Simulation summary

OH-terminated anatase TiO2(001) (4.7 terminal OH nm⁻²), Ti atom (in Cl2Ti; bonded to 2 Cl, and to 2 O of the surface) of the adsorbed product of the step O-H* + O-TiCl3* → (O)2TiCl2* + HCl (earlier: TiCl4 binds at O-H and loses Cl as HCl), θ = 0.78 nm⁻² / r2SCAN+rVV10 (remark: the real surface's full reconstruction is left out; the product may have lower forms) / bond length d(Ti-Cl): 2.22 angstrom / distance from adsorbate Ti to the bonded surface O atom: 1.76 angstrom / vertical position with respect to the top non-H surface atom prior to adsorption: 1.1 angstrom
clean NiAl(110), Ti atom (bonded to 4 Cl, and to Ni of the surface) of intact adsorbed TiCl4, θ = 1.08 nm⁻² / r2SCAN+rVV10 / bond length d(Ti-Cl): 2.38 angstrom / distance from adsorbate Ti to the bonded surface Ni atom: 2.24 angstrom / vertical position with respect to the top non-H surface atom prior to adsorption: 2.1 angstrom